Calculated properties

AlAgCu$_2$ (P4mm) / PBEsol / density of states within about 0.2 eV of the Fermi level: 0.266 states/eV per atom / mean Fermi velocity: 10.96 10⁵ m/s / shear modulus (Hill average): 36.77 GPa / Young's modulus (Hill average): 101.1 GPa / elastic constant C11: 152.6 GPa / elastic constant C12: 128.5 GPa
double perovskite Sr$_2$AlTaO$_6$ (Fm-3m), at p = 2.5 GPa / HSE06 / volume: 11.6 Å³/atom
ZrTa$_2$Rh$_9$ (P-3m1) / mBEEF / formation energy: -0.72 eV/atom
Sr$_2$RuH$_6$ (Fm-3m) / r2SCAN+D3(BJ)-ATM / static dielectric constant: 9.6
CaAu$_5$ (F-43m) / PBEsol / volume: 19.2 Å³/atom
Al4NP3 (Amm2) / r2SCAN / volume: 17.5 Å³/atom
alpha-cristobalite GeO2 (P41212), +2.25% uniaxial strain along [100] / r2SCAN / energy relative to the unstrained cell: 1.050 meV/atom / uniaxial stress, positive in tension: 1.012 GPa
cubic perovskite SrSiO$_3$, -0.8% [110] uniaxial strain / r2SCAN / calculated band gap: 3.73 eV